First-principles data

r²SCAN run on low-density a-InGaZnO4 (ρ = 5.53 g/cm³), O atom (bonded to 1 In, 1 Ga and 1 Zn; 3.13 Å from the defect) at an O vacancy (charge +2; the missing O was bonded to 1 In and 3 Zn; nearest metals Zn at 2.1 Å, In at 2.2 Å, Zn at 2.7 Å, Zn at 2.8 Å and Ga at 3.3 Å) (remark: such values missed their lab check; a learned potential made the glass) finished: ¹⁷O NMR quadrupolar coupling parameter C_Q = 5.79 MHz, quadrupolar asymmetry = 0.20